Simulation summary

Formula & Space group & Functional & Remark & Bulk modulus [GPa] \\
\hline
trigonal H2 La2 S1 Se1 & P-3m1 & MACE-MPA-0+D3(BJ) (machine-learned potential) & - & 80 \\
monoclinic Ba2 Cu2 Hf1 S5 & C2/m & MACE-MPA-0 (machine-learned potential) & - & 55 \\
rhombohedral Ca1 Ge1 In4 O8 & R3m & PBEsol & - & 111 \\
orthorhombic Al1 Ta1 Zr1 & Cmme & PBEsol & - & 122 \\
monoclinic Ge1 O9 Si3 Sn1 & C2 & PBEsol & - & 111 \\
rhombohedral ordered Cd0.2Hg0.2Zn0.6S & R3m & PET-OMat-S+D3(BJ) (machine-learned potential) & - & 67 \\
monoclinic Mg1 Pb1 S2 & C2/m & rVV10 & doubtful: it relaxed to a cell whose proportions differ from the given one's by over 8% & 63 \\
tetragonal ordered ZnGe0.5Si0.5Sb2 & I-4 & PET-OMAD-S+D3(BJ) (machine-learned potential) & - & 57 \\
orthorhombic Ba2 Ni1 Si3 & Pmm2 & SevenNet-l3i5 (machine-learned potential) & - & 54 \\
ScRu2RhB2 & Cmmm & PBEsol & - & 247 \\
Sc3AuGa2AlGe2 & Amm2 & PBEsol & - & 98 \\
tetragonal ordered TaTiGe0.5Si0.5 & P4mm & PBEsol & - & 183 \\
cubic Fe4 Ru1 V1 & F-43m & MACE-MPA-0 (machine-learned potential) & - & 171 \\
Ag2GaInS4 & I-4 & PET-OMAD-S (machine-learned potential) & - & 64 \\
triclinic Cs1 F6 Ga1 Sn1 & P1 & r2SCAN & - & 21 \\
Ta5V & Cmmm & SevenNet-l3i5 (machine-learned potential) & - & 197 \\
cubic As1 Ba1 K1 & F-43m & PBEsol+D3(BJ) & - & 27 \\
trigonal Al6 As1 N5 & P31m & PBEsol & - & 166 \\
CeTeH & P63/mmc & PBEsol & - & 67 \\
hexagonal Al3 In2 Ir1 Sc3 & P-62m & PET-OMAD-S (machine-learned potential) & - & 85 \\
MgHgTe2 & I-42d & PBEsol & - & 39 \\
orthorhombic Au4 Eu1 La1 Pd6 & Immm & r2SCAN & - & 127 \\
orthorhombic Pt5 V1 & Cmmm & PET-OMat-S (machine-learned potential) & - & 234 \\
CdMgZnS3 & Cc & PBEsol & - & 65 \\
rhombohedral Na1 Rh1 Se2 & R3m & PBEsol & - & 59 \\
trigonal Ga2 Sn1 Zn2 & P-3m1 & PBEsol & - & 48 \\
rhombohedral Ag1 Ge1 P1 & R3m & PET-OMat-S+D3(BJ) (machine-learned potential) & - & 62 \\
orthorhombic B1 Hf1 & Cmcm & PBEsol & - & 206 \\
monoclinic Dy1 Lu1 O4 & Cm & SevenNet-0 (machine-learned potential) & doubtful: it relaxed to a cell whose proportions differ from the given one's by over 8% & 129 \\
hexagonal ordered GaTe0.5S0.5 & P63mc & PBEsol+D3(BJ) & - & 40 \\
trigonal Te6 Ti1 Zr2 & P-3m1 & rVV10 & - & 31 \\
tetragonal ordered ZrSiSe0.75S0.25 & I4mm & LDA & - & 123 \\